DFT results

compound & symmetry & functional & inversion energy by r2SCAN (negative if inverted) [eV] \\
\hline
SnBiTe & #164 & r2SCAN with spin-orbit coupling & 0.57 \\
NiFeSb$_6$ & #12 & r2SCAN with spin-orbit coupling & -0.07 \\
MgPb$_3$Se$_2$S$_2$ & #139 & r2SCAN with spin-orbit coupling & 0.10 \\
SrGeSF & R-3m & r2SCAN with spin-orbit coupling & 0.01 \\
Fe3NiP10S2 & P-1 & r2SCAN with spin-orbit coupling & 0.02 \\
chalcopyrite ZnGeSb$_2$ & - & r2SCAN with spin-orbit coupling & 0.05 \\
In$_2$Te$_3$ (diindium tritelluride) & #164 & r2SCAN with spin-orbit coupling & 0.39 \\